Computed values

Task: estimate the r2SCAN meta-GGA result for orthorhombic ZnGeO3 (zinc metagermanate) (#29).
Answer: K0 225 GPa

Q: What does HSEsol give for cubic Si31C33 (#215)?
A: The average volume per atom is 10.0 Å^3/atom.

Task: estimate the DFT (PBEsol) result for tetragonal ScTi2Ru3(213) (#123).
Answer: E_surf 2.75 J m-2

Task: estimate the r²SCAN, at 300 K with vibrations result for orthorhombic ZrSn2O6 (#65).
Answer: phonon-corrected volume V at 300 K from the r2SCAN meta-GGA 12.45 Å^3/atom

Q: What does r2SCAN meta-GGA give for monoclinic B3O2F5(10-6) (#14)?
A: The E_surf is 0.10 J m-2.

Q: What does Boltzmann equation in r²SCAN+rVV10 give for tetragonal BeAl2SiN4 (#82) (temperature: 300, grain: 20)?
A: The r2SCAN BTE lattice thermal conductivity at 300 K, averaged over x, y and z is 138.17 W/(m K), the minimum principal component of κph(300 K) from the BTE at the r²SCAN level is 130.09 W/(m K), the r2SCAN Boltzmann-transport lattice thermal conductivity anisotropy (highest/lowest direction) at 300 K is 1.09, the r2SCAN Boltzmann-equation mean phonon linewidth relative to frequency at 300 K is 0.20 %, the r2SCAN BTE coherent share of κ_lat at 300 K is 0.08 % and the direction-averaged lattice thermal conductivity κL for 20 nm grains at 300 K from dispersion-corrected r2SCAN is 20.8 W/(m K).

As measured, ZrN (Fm-3m) has a density of 7.32 g/cm³ (fcc) and a cohesive energy of 7.25 eV per atom (NaCl type).
Q: What does r2SCAN meta-GGA give for B1 zirconium nitride?
A: The mass density is 7.25 g/cm3, the E_hull (compound itself excluded from the hull) is 16 meV/atom, the cohesive energy is 7.17 eV/atom and the density of states at the Fermi energy is 0.32 per eV per atom.

Task: estimate the r2SCAN meta-GGA result for Y4Pt4O13 (Imm2).
Answer: modulus of rigidity (G) 90 GPa and Young modulus 233 GPa